Calculated properties

V_O in a-In2O3 (N = 180 atoms, sample 3) was studied in HSE06 + transition-state theory with r2SCAN prefactors (remark: a learned potential made the glass; not checked against measurements), where its log₁₀(D / cm² s⁻¹) in charge state +2 at 100 °C equals -17.3, its log₁₀(D / cm² s⁻¹) in charge state +2 at 200 °C equals -14.1, its log₁₀(D / cm² s⁻¹) in charge state +2 at 300 °C equals -12.0 and its log₁₀(D / cm² s⁻¹) in charge state +2 at 400 °C equals -10.5.
Within DD-PBE0 + transition-state theory with r2SCAN prefactors, O-site vacancy in amorphous quaternary In–Ga–Zn–O, In:Ga:Zn = 10:1:1 (N = 177 atoms, sample 2) (remark: a learned potential made the glass; not checked against measurements; the highest saddle's energy is only estimated) is found to have a log₁₀(D / cm² s⁻¹) in charge state +2 at 100 °C of -20.0, a log₁₀(D / cm² s⁻¹) in charge state +2 at 200 °C of -16.1, a log₁₀(D / cm² s⁻¹) in charge state +2 at 300 °C of -13.6 and a log₁₀(D / cm² s⁻¹) in charge state +2 at 400 °C of -11.9.